According to r2SCAN, an H on metal at an O vacancy holding one H (charge -1; with two electrons trapped on metals) in amorphous In-Ga-O with In:Ga = 1:2 (remark: such values missed their lab check, which had only other elements; a learned potential made the glass; some sites may ionize in a larger cell; some sites aren't minima in HSE06; some sites include a lasting rearrangement of the glass; most sites are probably less stable than at charge +1) has a size of the quadrupole coupling C_Q of ²H (mean over 25 sites) of 0.074 MHz, a size of the quadrupole coupling C_Q of ²H (lowest of 25 sites) of 0.040 MHz, a size of the quadrupole coupling C_Q of ²H (highest of 25 sites) of 0.094 MHz, a scatter (1σ) of the size of the quadrupole coupling C_Q of ²H (over 25 sites) of 0.016 MHz, a size of the quadrupole coupling C_Q of ²H (mean over the 9 sites where it's bonded to 1 Ga) of 0.080 MHz and a size of the quadrupole coupling C_Q of ²H (mean over the 6 sites where it's bonded to 2 Ga) of 0.079 MHz.

At the HSE06 on r2SCAN geometries level, an H on metal at an O vacancy holding one H (charge -1; with two electrons trapped on metals) in amorphous In-Ga-Zn oxide (In:Ga:Zn = 1:3:6) (remark: such values missed their lab check, which had only other elements; a learned potential made the glass; some sites may ionize in a larger cell; some sites aren't minima in HSE06; some sites include a lasting rearrangement of the glass; most sites are probably less stable than at charge +1) shows a size of the quadrupole coupling C_Q of ²H (mean over 31 sites) of 0.065 MHz, a size of the quadrupole coupling C_Q of ²H (lowest of 31 sites) of 0.030 MHz, a size of the quadrupole coupling C_Q of ²H (highest of 31 sites) of 0.098 MHz, a scatter (1σ) of the size of the quadrupole coupling C_Q of ²H (over 31 sites) of 0.015 MHz, a size of the quadrupole coupling C_Q of ²H (mean over the 7 sites where it's bonded to 1 Ga and 1 Zn) of 0.074 MHz and a size of the quadrupole coupling C_Q of ²H (mean over the 3 sites where it's bonded to 1 Ga and 2 Zn) of 0.049 MHz.

According to HSE06 on r2SCAN geometries, a hydroxyl's H at interstitial H (charge -1; with two electrons trapped on metals) in amorphous In-Ga oxide (In:Ga = 2:1) (remark: such values missed their lab check, which had only other elements; a learned potential made the glass; most sites may ionize in a larger cell; some sites aren't minima in HSE06; some sites include a lasting rearrangement of the glass; most sites are probably less stable than at charge +1) has a size of the quadrupole coupling C_Q of ²H (mean over 33 sites) of 0.243 MHz, a size of the quadrupole coupling C_Q of ²H (lowest of 33 sites) of 0.157 MHz, a size of the quadrupole coupling C_Q of ²H (highest of 33 sites) of 0.299 MHz, a scatter (1σ) of the size of the quadrupole coupling C_Q of ²H (over 33 sites) of 0.041 MHz, a size of the quadrupole coupling C_Q of ²H (mean over the 5 sites where its O is bonded to 2 In) of 0.273 MHz and a size of the quadrupole coupling C_Q of ²H (mean over the 10 sites where its O is bonded to 2 In and 1 Ga) of 0.233 MHz.

According to r2SCAN, an H on metal at interstitial H (charge -1) in amorphous oxide with a metal composition of In:Ga:Zn = 2:1:3 (remark: such values missed their lab check, which had only other elements; a learned potential made the glass; some sites aren't minima in HSE06; some sites include a lasting rearrangement of the glass; most sites probably have a lower form) has a size of the quadrupole coupling C_Q of ²H (mean over 28 sites) of 0.062 MHz, a size of the quadrupole coupling C_Q of ²H (lowest of 28 sites) of 0.026 MHz, a size of the quadrupole coupling C_Q of ²H (highest of 28 sites) of 0.094 MHz, a scatter (1σ) of the size of the quadrupole coupling C_Q of ²H (over 28 sites) of 0.017 MHz, a size of the quadrupole coupling C_Q of ²H (mean over the 3 sites where it's bonded to 1 Ga and 1 Zn) of 0.069 MHz and a size of the quadrupole coupling C_Q of ²H (mean over the 4 sites where it's bonded to 1 In) of 0.050 MHz.